Simulation summary

- hydroxylated monoclinic HfO2(-111), with 2.3 terminal OH and 2.3 bridging OH per nm², surface Hf atom (bonded to 5 O, and to C of the adsorbate; 1.6 Å below the adsorbate-free surface's top heavy atom) beside intact adsorbed C2H2, coverage 0.76 per nm²: r2SCAN ΔSCF on r2SCAN+rVV10 geometries (remark: its lab check passed, but had no case like this; a bond of the surface opens; less sure for a transition metal in a compound) XPS chemical shift of Hf 4f7/2 from the substrate component -0.23 eV, initial-state contribution to the Hf 4f7/2 core-level shift relative to the substrate peak -0.38 eV, final-state relaxation term in BE(Hf 4f7/2) − BE(substrate Hf 4f7/2) 0.15 eV